DFT results

compound, symmetry, system, theory, remark, result
reaction Ru(chd)(CO)3* → Ru(CO)3* + chd* on Ru(0001) precovered with 5.0 O per nm², -, "1.59 nm² cell, chd: 1,3-cyclohexadiene", harmonic transition-state theory on RPBE//rev-vdW-DF2, "the path may rise further; only an estimate, as no saddle converged; may be too fast, as any rise to the separated fragments isn't counted", log10 of the rate constant of the forward reaction in s⁻¹ at 200 °C -8.7; log10 of the rate constant of the forward reaction in s⁻¹ at 300 °C -4.5; log10 of the rate constant of the forward reaction in s⁻¹ at 400 °C -1.6
(2×2) phase of fcc-site O on Ir(111) at 1/4 ML coverage, -, "surface Ir atom (bonded to 9 Ir, and to Xe of the adsorbate; 1.2 Å below the adsorbate-free surface's top heavy atom) beside reacted XeF2 (split into Xe (on Ir) and 2 × F (on Ir)), coverage 0.98 per nm²", RPBE ΔSCF on r2SCAN+rVV10 geometries, "its lab check passed, but had no case like this; other products may be lower", "binding energy of the Ir 4f7/2 photoemission line (zero at the Fermi level, calibrated using one measured line) 60.22 eV; binding energy offset of the iridium 4f7/2 photoemission peak from the substrate's own peak -0.59 eV"
surface reaction SiHCl3_ads → SiHCl2_ads + Cl_ads on tetragonal MoSi2(110) terminated by both Mo and Si atoms, -, -, harmonic transition-state theory on optB88-vdW//rev-vdW-DF2, the same calculation in rev-vdW-DF2 missed its lab check on barriers, "log10 of the rate constant of the forward reaction in s⁻¹ at 200 °C 10.9; log10 of the rate constant of the forward reaction in s⁻¹ at 300 °C 11.3; log10 of the rate constant of the forward reaction in s⁻¹ at 400 °C 11.5; 300 °C reverse rate constant per site at unit coverages, log10(k/s⁻¹) 8.5; base-10 logarithm of the reactive sticking coefficient at 300 °C 0.0"
W, -, -, r2SCAN with spin–orbit coupling, not checked against measurements, "total Fermi surface area, summed over both spins 29.8 Å⁻²; average Fermi velocity 9.69 ×10⁵ m/s; density of states at the Fermi level 0.340 states/(eV atom)"
a free-standing (100) film of 8 cation layers cut from anatase (I41/amd) TiO2, -, "2×1 cell, with 2 × (O replaced by 2 F) on each face per 72 Å² cell", one-shot HSE06 on r2SCAN+rVV10 orbitals and geometries, not checked against measurements; one-shot gaps come out too wide in this compound; the k-mesh can miss a band edge, "depth of the conduction band minimum below the vacuum level, averaged over both faces 5.08 eV; computed E_gap (counting any surface states) 4.31 eV"
clean (111) surface of copper, -, "bis(ethylcyclopentadienyl)ruthenium adsorbed on a full inhibitor layer of pivalic acid (bound by tBuCOOH → C5H9O2* + ½ H2; 3.4 per nm²), less one molecule per cell,, 1.48 nm² cell", optB88-vdW//r2SCAN+rVV10, "not checked against measurements; the inhibitors move aside, over an unknown barrier", "adsorption energy for molecular (undissociated) adsorption, negative if favorable -0.80 eV"
clean vicinal Si(001)-2×1 with rebonded SB steps, -, "reaction GeH4(g) → GeH3* + H* (dissociative adsorption) at two neighbouring rebonded atoms at a step's foot (bare Si and bare Si), 4.73 nm² cell", r2SCAN+rVV10, "other bonds change too; the steps were kept buckled, though a level form with spins is lower in some methods", ΔE_ZPE of the intrinsic activation barrier (adsorbed state → TS) -0.04 eV; zero-point energy correction to the adsorption energy before reaction 0.03 eV
RuAl, No. 221, "substitutional Sn impurity at the Al site, rich limits set by the pure elements or spontaneous vacancies, ignoring other compounds", RPBE on r2SCAN geometries, not checked against measurements, heat of solution of bulk tin at the Ru-rich limit 0.02 eV; heat of solution of bulk tin at the Al-rich limit 1.29 eV
aqueous-phase scission of the silicon–nitrogen bond in Si(OH)3-NHCH3 (a molecular model for SiCN) by the OH⁻ ion, -, "3 further explicit waters, etchant at 1 mol/L, associative path", DLPNO-CCSD(T)/CBS//B3LYP-D4 plus ωB97M-V/SMD solvation, "this method missed its lab check; in ωB97M-V/SMD it lies below a neighboring minimum, so is no barrier from that side", "TS3 free energy referenced to the free reactants (H transfer, 25 °C) 1.4 kJ mol⁻¹"
"hydroxylated α-Al2O3(0001), with 15.3 bridging OH per nm²", -, "band of the O-H stretch of hydrogen-bonded OH bonded to two Al (one mode per cell) at the reacting site after the step O-H* + SiMe2(NMe2)2 → O-SiMe2(NMe2)* + HNMe2, 1.4 nm² cell", PBEsol, not checked against measurements; the product may have lower forms, IR intensity per cell with the field normal to the surface 240 km/mol
HBr* → Br* + H* on the Si-terminated C49-TiSi2(021) surface (a < c < b), -, -, harmonic transition-state theory on optB88-vdW//rev-vdW-DF2, the same calculation in rev-vdW-DF2 missed its lab check on barriers, "log10 of the rate constant of the forward reaction in s⁻¹ at 200 °C 12.1; log10 of the rate constant of the forward reaction in s⁻¹ at 300 °C 12.1; log10 of the rate constant of the forward reaction in s⁻¹ at 400 °C 12.1; 300 °C reverse rate constant per site at unit coverages, log10(k/s⁻¹) -1.7; base-10 logarithm of the reactive sticking coefficient at 300 °C -0.3"
the aqueous equilibrium [Co(H2O)6]²⁺ + C5H5N ⇌ [Co(C5H5N)(H2O)5]²⁺ + H2O, -, "ligand, in any protonation state: pyridine", LC-ωPBE-D3(BJ)/SMD//B3LYP-D4 with no outer waters, the same calculation in ωB97M-V/SMD missed its lab check; the method's mean absolute error on like measurements is 8.8 log units, log K for binding at 25 °C 3.1
adsorbed SiH2I on Co/Si-terminated CoSi(100), -, -, RPBE//rev-vdW-DF2, the same calculation in rev-vdW-DF2 missed its lab check, "ΔEf (vs. SiH4(g), HI(g), H2(g)) -1.78 eV"
wurtzite AlN, P63mc, "Ge on Al's site next to O on N's site, charge 0", r²SCAN, such values missed their lab check, "N 1s binding energy shift relative to defect-free bulk in the initial-state approximation (single atom 2.7 Å from the defect centre) 0.31 eV; N 1s binding energy shift relative to defect-free bulk in the initial-state approximation (single atom 2.8 Å from the defect centre) 0.28 eV; initial-state N 1s ΔBE referenced to the defect-free host (1 atom, distance to defect center 2.9 Å, algebraic minimum over 2 nonequivalent sites at that distance) 0.12 eV; N 1s BE(defective) − BE(pristine), initial state only, single atom, higher-valued of 2 kinds of site at 2.9 Å from the defect centre 0.24 eV; N 1s binding energy shift relative to defect-free bulk in the initial-state approximation (single atom 3.4 Å from the defect centre) -0.13 eV; N 1s binding energy shift relative to defect-free bulk in the initial-state approximation (single atom 3.5 Å from the defect centre) -0.13 eV"
InP, -, "substitutional Au impurity at the In site, net spin 1 μB at charge -1 and 0 μB at charge -2", DD-r2SCAN, -, ΔQ in the one-dimensional configuration coordinate diagram (-1/-2) 2.58 amu^½ Å; largest atomic displacement between the -1 and -2 charge states 0.08 angstrom
H12Si108 model of a-Si:H with 10% H, -, "reaction Si-Si + H2O → Si-OH + H-Si of one molecule with one Si-Si bond, at one 2.34 Å bond picked as typical, with the attacked Si bonded to 4 Si, and the leaving Si to 4 Si at angles of 106°, 106° and 109° to the bond", r2SCAN on r2SCAN+rVV10 geometries, the same calculation in r2SCAN+rVV10 missed its lab check on reaction energies; a learned potential made the glass; other bonds change too; some cells of the glass have a lower form, "reaction energy ΔE referenced to the isolated molecule and the bare glass, negative if favorable 1.65 eV"
a-InGaZnO4 cooled at a rate of 3 × 10¹² K/s, -, "O atom (bonded to 1 In and 2 Ga; 2.89 Å from the defect) at an O vacancy holding one H (charge -1; as H on metal; the missing O was bonded to 1 In, 1 Ga and 2 Zn; nearest metals Ga at 1.2 Å, Ga at 1.7 Å, Ga at 2.8 Å, Zn at 3.0 Å and In at 3.3 Å)", r²SCAN, "not checked against measurements; a learned potential made the glass; it may ionize in a larger cell; metals trap two of the electrons, and in HSE06 such forms are almost never as stable as charge +1; without the cell's charged background, about 0.2 eV higher per unit of positive charge; with the core hole its sign may differ", "initial-state O 1s core-level binding energy shift relative to the O average in the defect-free film 0.07 eV; O 1s BE shift (initial state only, same atom, defective minus pristine) 0.09 eV"
gas-phase ligand exchange SiH3N(CH3)2 + AlH3 → SiH4 + AlH2(N(CH3)2), -, -, ωB97X-D3(BJ), -, "length of the newly formed Si–H bond in the first product 1.48 angstrom; Mayer bond order of the new Si-H bond in the first product 0.96; Hirshfeld charge q(Si) in the first product 0.29 e; newly formed Al–N bond distance in product 2 1.77 angstrom; MBO(Al–N) for the new bond in the second product 1.20; q(Al) (Hirshfeld, second product) 0.49 e"
amorphous HfO2 surface bearing 6.7 OH groups per nm², -, "reaction HfCpCl3 → Hf(C5H5)Cl2* + Cl* (HfCpCl3 = trichloro(cyclopentadienyl)hafnium), 1.19 nm² cell, gas at 10 Pa", transition-state theory on r2SCAN+rVV10, "this method missed its lab check on sticking probabilities; one patch of a glass that a learned potential made; the product can fall back, so it assumes a further step that takes 1 s", "log10 of the site-normalised net rate (s⁻¹) at 150 °C, parallel reactions not considered -3.4; log10 of the site-normalised net rate (s⁻¹) at 250 °C, parallel reactions not considered -2.8; log10 of the site-normalised net rate (s⁻¹) at 350 °C, parallel reactions not considered -2.4; log10 of the site-normalised net rate (s⁻¹) at 450 °C, parallel reactions not considered -2.2"
amorphous indium-gallium oxide (2:1 In:Ga), -, "O atom (of a hydroxyl; neighbours Ga at 1.98 Å (which has 3 O), In at 2.28 Å (5 O), In at 2.30 Å (6 O); H at 1.009 Å; 1.01 Å from the defect) at interstitial H (charge -1; as a hydroxyl; nearest metals Ga at 2.4 Å, In at 2.7 Å, In at 2.8 Å, In at 2.8 Å and In at 3.2 Å)", LAK ΔSCF on r2SCAN geometries, "a learned potential made the glass; it may ionize in a larger cell; metals trap two of the electrons, and in HSE06 such forms are almost never as stable as charge +1; without the cell's charged background, about 0.2 eV higher per unit of positive charge", O 1s binding energy relative to the average for oxygen in the defect-free film 1.31 eV
h-BN, No. 194, substitutional P impurity at the N site, HSE06, the host's gap may be too narrow, transition level ε(0/+) measured from the VBM 0.49 eV; transition level ε(0/+) measured down from the CBM 5.02 eV; transition level ε(-/0) measured from the VBM 4.91 eV; transition level ε(-/0) measured down from the CBM 0.61 eV
amorphous Si3N4 with 4.3 NH2 and 4.3 NH per nm², -, "reaction hexyne → C6H10* (in which the surface's Si-N bond parts; hexyne = 3-hexyne), 1.16 nm² cell", optB88-vdW//r2SCAN+rVV10, r2SCAN+rVV10 missed its lab check on barriers; its edge-sharing tetrahedra may be unusually reactive; one patch of a glass that a learned potential made; the reference surface relaxed to a lower form; the slab has a lower form; the surface rearranged as it relaxed, transition-state energy relative to the separated reactants 1.02 eV
Na2HgPb, No. 63, "r2SCAN structure, axes c < b < a", r2SCAN with spin–orbit coupling + Boltzmann transport with a constant mean free path, not checked against measurements, "transverse orbital magnetoresistance Δρ/ρ at Bλ = 100 T nm (averaged over three axes) 5.2 %; transverse orbital magnetoresistance Δρ/ρ at Bλ = 1000 T nm (averaged over three axes) 180 %; longitudinal Lorentz-force magnetoresistance Δρ/ρ0 (three-axis mean, B × mean free path = 100 T nm) 2.2 %; longitudinal Lorentz-force magnetoresistance Δρ/ρ0 (three-axis mean, B × mean free path = 1000 T nm) 42 %"
"methylated amorphous SiO2 (a model of SiOCH), with 2.8 Si-CH3 and 1.4 OH per nm²", -, "reaction [CH3O3S]* + Ru(tmm)(CO)3 → [CH3O3S]Ru(tmm)(CO)2* + CO (Ru(tmm)(CO)3 = tricarbonyl(trimethylenemethane)ruthenium) at a full inhibitor layer of methanesulfonic acid (bound by MeSO3H + OH* → CH3SO3* + H2O; 0.7 per nm²), 1.45 nm² cell", r2SCAN+rVV10, not checked against measurements; one patch of a glass that a learned potential made; the slab may have a lower form, adsorbed-product state energy with respect to the isolated reactants 1.17 eV; reaction energy between isolated reactants and isolated products 1.24 eV